Computed values

## Cd$_2$CuGaS$_4$ in I-42m
r²SCAN results
heat of formation: -0.73 eV/atom

## Ti5Sn in Cmmm
r²SCAN results
heat of formation: -0.21 eV/atom

## aluminum antimonate in I4$_1$md
r²SCAN results
heat of formation: -2.31 eV/atom

## Dy5Se4 in R-3m
r2SCAN+rVV10 results
heat of formation: -1.80 eV/atom

## Ir$_3$Zn in Imm2
GGA-PBEsol results
heat of formation: -0.09 eV/atom

## K3Nb6SBr17 in C2/c
r2SCAN+rVV10 results
heat of formation: -1.33 eV/atom

## Fe$_4$Si$_4$Zr$_3$ in Immm, no spin
r²SCAN results
heat of formation: -0.51 eV/atom

## HgNa$_2$SiTe$_4$ in C2
r2SCAN+rVV10 results
heat of formation: -0.50 eV/atom

## CdMg$_7$O$_{16}$V$_8$ in P-1
HSE results
heat of formation: -2.51 eV/atom

## Ca$_3$Ga$_4$Ru$_4$ in I-43m
r²SCAN results
heat of formation: -0.38 eV/atom

## ScZr3N4 in Cmmm
r²SCAN results
heat of formation: -2.02 eV/atom

## BaCuSi in P6$_3$/mmc
r²SCAN results
heat of formation: -0.30 eV/atom

## Co$_3$PbSn$_5$ in C2/m
r²SCAN results
heat of formation: 0.12 eV/atom

## Ag$_4$Ir$_3$LuO$_{32}$S$_8$ in C2/m
HSE results
heat of formation: -1.25 eV/atom

## Be8PbSi8Sb15 in C2
GGA-PBEsol results
heat of formation: 0.13 eV/atom

## Ag$_{15}$Al$_{16}$NaS$_{24}$Se$_8$ in P1
r2SCANh results
heat of formation: -0.94 eV/atom

## LiSnTe$_2$ in R-3m
r²SCAN results
heat of formation: -0.56 eV/atom

## CoCu$_7$Lu$_{24}$O$_{48}$ in P-1
r2SCAN+U results
heat of formation: -3.12 eV/atom

## GeHf$_3$O$_8$ in I-42m
r²SCAN results
heat of formation: -3.32 eV/atom

## Zn16TiW7O32 in P1, no spin
r2SCAN+U results
heat of formation: -1.76 eV/atom

## TiIn23Al8P32 in P-42m
r2SCANh results
heat of formation: -0.49 eV/atom

## ordered InAs$_{0.125}$P$_{0.875}$ in F-43m
HSE results
heat of formation: -0.34 eV/atom

## Al$_2$GeSc in I4/mmm
r2SCAN+rVV10 results
heat of formation: -0.45 eV/atom

## luzonite-type In$_{0.25}$Ga$_{0.75}$As
HSEsol results
heat of formation: -0.40 eV/atom